compound	case	functional	remark	nuclear quadrupole coupling constant C_Q of ⁷¹Ga [MHz]
amorphous InGaZnO4 of low density (4.75 g/cm³)	Ga atom (bonded to 4 O; 3.22 Å from the defect) at interstitial H (charge -1; as H on metal; nearest metals Ga at 1.6 Å, Zn at 2.1 Å, Ga at 3.2 Å, Zn at 3.4 Å and In at 3.7 Å)	LAK on r²SCAN geometries	such values missed their lab check; a learned potential made the glass; usually not the lowest form at this charge; the sign means little, as η is near 1	14.5